Computed values

Nb4VCrC2N4 in Cm by r2SCAN -> density of electronic states g(E) within roughly 0.4 eV on either side of the Fermi level 0.372 states/eV per atom
AlB2-type CaSi2 in P6/mmm, at 2.5 gigapascals by MACE-MPA-0 (machine-learned potential) -> lowest q = 0 optical phonon frequency ν_opt (minus sign if imaginary) -40.71 1/cm
Ti2NbNi in P4/mmm by HISS (remark: doubtful: it relaxed to a cell whose proportions differ from the given one's by over 8%) -> density of electronic states g(E) within roughly 0.2 eV on either side of the Fermi level 0.806 states/eV per atom, average Fermi velocity 3.993 10⁵ m/s
Ca6ZrSe8 in Fm-3m, -1.5% biaxial strain in the (001) plane by HSE06 -> average volume per atom 26.7 A^3/atom
InAsO4 in I-4 by r2SCAN -> formation energy -1.48 eV/atom; vs lab value: InAsO4 (phase not stated): formation enthalpy = -233.8 kcal/mol (298 K)
Fe2CoGe in P4/mmm by PET-OMat-S (machine-learned potential) (remark: without LO-TO splitting) -> highest-frequency Γ mode without LO–TO splitting 277 1/cm
chalcopyrite ZnSnAs2 by PBEsol -> lowest q = 0 optical phonon frequency ν_opt (minus sign if imaginary) 59.16 1/cm, orientation-averaged phonon thermal conductivity at room temperature 15.39 W/mK, lattice thermal conductivity perpendicular to the c axis at room temperature 15.02 W/mK, lattice contribution to the c-axis thermal conductivity at room temperature 16.13 W/mK, average lattice thermal conductivity of the isotopically pure crystal at room temperature 15.80 W/mK; vs lab value: thermal conductivity = 15 W/(m K) (chalcopyrite, 300 K)
ordered RhBiSe0.5S0.5 in P21 by r2SCAN+SOC -> calculated band-gap energy 0.33 eV
Cs2Pd2PtSe4 in Fmmm, biaxial ε∥ = +0.75%, (010) plane by r2SCAN -> lowest q = 0 optical phonon frequency ν_opt (minus sign if imaginary) 43.97 1/cm, average electronic part of the relative permittivity 6.369, orientationally averaged refractive index in the long-wavelength limit 2.524
RbK2H2F in I4/mmm by PBEsol (remark: without LO-TO splitting) -> highest-frequency Γ mode without LO–TO splitting 737 1/cm
ordered Rb2Te0.5Se0.5 in P4/mmm by LDA (remark: doubtful) -> hole effective mass (harmonic mean over directions) 1.907 m₀
Eu3CaMg2 in P4/mmm by PBEsol -> average volume per atom 33.8 A^3/atom
Ti2NiPt in P4mm by HSE06 -> lowest q = 0 optical phonon frequency ν_opt (minus sign if imaginary) 110.2 1/cm
AsSeBr in P21/m by HSE06+D3(BJ) -> average volume per atom 25.3 A^3/atom
CuBTeSe in Cc by PBEsol+U -> conduction-band effective mass 0.41 m₀
Cs2SeCl4Br2 in I4/mmm by WC -> C33 18.86 GPa, C44 9.16 GPa, Hill-averaged Poisson ratio 0.243, polycrystalline longitudinal elastic wave velocity vl 2.470 km s⁻¹, transverse elastic wave velocity in the polycrystal 1.439 km s⁻¹, Debye temperature ΘD from the average sound velocity 151.2 K
Ti2NbAlC2 in P63mc by HSE06 -> average volume per atom 12.7 A^3/atom
ilmenite-type ZnGeO3 in R-3 by LDA -> formation energy -1.92 eV/atom
Ba2SrHf2O7 in I4/mmm by HISS+SOC (remark: doubtful) -> hole effective mass (harmonic mean over directions) 1.478 m₀
KRb3Br2Cl2F4 in Amm2 by r2SCAN -> calculated band-gap energy 2.90 eV
inverse perovskite Sc3InN, [110] axis strained uniaxially by -3.6% by optB88-vdW -> density of electronic states g(E) within roughly 0.2 eV on either side of the Fermi level 0.474 states/eV per atom, E_strained − E_unstrained 15.59 meV/atom, stress along the uniaxial loading direction (positive for tension) -7.978 GPa
RbAgI2O6 in Pm, lattice parameters set to RbKI2O6 values by PBEsol -> lowest q = 0 optical phonon frequency ν_opt (minus sign if imaginary) -48.83 1/cm, average electronic part of the relative permittivity 4.460, orientationally averaged refractive index in the long-wavelength limit 2.112
HfSi in Fm-3m by PET-OMAD-S (machine-learned potential) -> polycrystalline longitudinal elastic wave velocity vl 4.477 km s⁻¹, transverse elastic wave velocity in the polycrystal 2.284 km s⁻¹, Debye temperature ΘD from the average sound velocity 287.9 K
Al2SbBi in I-42d by r2SCAN -> crystal density 5.184 g/cc, ⟨dNN⟩ 2.700 Å, cell parameter a 6.271 Å, c lattice constant 12.53 Å, average distance from the Al site to its 4 nearest neighbors 2.715 Å
Li2RaGeSe4 in I-42m, biaxial ε∥ = +1.6%, (001) plane by HSE06 -> calculated Eg (direct) 2.417 eV, E_strained − E_unstrained 2.697 meV/atom, average in-plane stress (tensile positive) 0.992 GPa
ZnSe, +1% strain along [110], no Poisson relaxation by r2SCAN -> calculated Eg (direct) 1.805 eV; vs lab value: unstrained ZnSe (F-43m): band gap = 2.58 eV (298 K)
KYSe2 in P-3m1 by rev-vdW-DF2 -> average volume per atom 29.2 A^3/atom
La4Ni2Zn2BC in I4/mmm by r2SCAN+SOC -> calculated band-gap energy 0.00 eV
ordered Mg0.2Hg0.8Se0.8Te0.2 in I-4m2, biaxial ε∥ = +3.6%, (001) plane by WC -> lowest q = 0 optical phonon frequency ν_opt (minus sign if imaginary) 15.76 1/cm
Pd3PtPb4 in Pm by PBEsol -> lowest q = 0 optical phonon frequency ν_opt (minus sign if imaginary) 50.71 1/cm
ordered Mg0.4Cd0.4Hg0.2Se0.2Te0.8 in Cm, biaxial ε∥ = -2%, (010) plane by PET-MAD-S 1.6+D3(BJ) (machine-learned potential) -> lowest q = 0 optical phonon frequency ν_opt (minus sign if imaginary) 22.52 1/cm
Rb3Cd2Cl7 in I4/mmm by vdW-DF2 -> formation energy -1.79 eV/atom